DFT results

Task: estimate the r²SCAN+rVV10 result for a C atom (bonded to N and 2 C; C-N 1.37 Å, C-C 1.40 to 1.41 Å) of intact adsorbed benzotriazole on TiO2(001) (anatase, hydroxylated, terminal OH at 4.7 nm⁻²) (surface coverage 0.78 nm⁻²) (remark: the real surface's full reconstruction is left out).
Answer: height above the adsorbate-free surface's top heavy atom 1.9 Å

Q: What does r²SCAN+rVV10 give for a Cl atom (bonded to Ta; Cl-Ta 2.31 Å; one of 2 alike) of intact adsorbed TaCl5 on bare monoclinic HfO2(-111) (coverage 0.76 per nm²)?
A: The height above the adsorbate-free surface's top heavy atom is 2.3 Å.